First-principles data

a reaction intermediate of WBr5 + Al(CH3)2Cl → WBr4Cl + Al(CH3)2Br (ligand exchange, gas phase) (doublet, old and new bonds simultaneously present) was studied in ωB97X-D3(BJ), where its Al–Br distance (bond formed in the reaction) equals 2.46 Å and its aluminum-bromine bond order from Mayer analysis for the bond that the reaction forms equals 0.57.